Simulation summary

formula  space group  case  method  remark  result  experimental value
AlB2-type yttrium diboride  -  -1.5% biaxial strain in the (10-10) plane  r²SCAN  without LO-TO splitting  highest-frequency Γ mode without LO–TO splitting 667 cm-1  -
Al  Fmmm  -  GGA-PBEsol  -  calculated bandgap 0.00 eV  Al (Fm-3m): band gap 0 eV (a metal, no gap)
Zn4TeSe3  P-43m  -  HSE06@PBE  -  calculated bandgap 2.02 eV  -
hcp elemental tin  P63/mmc  -  PBE+D3(BJ)  -  calculated bandgap 0.00 eV  Sn (α (gray tin), Fd-3m): band gap 0.0 eV (zero-gap)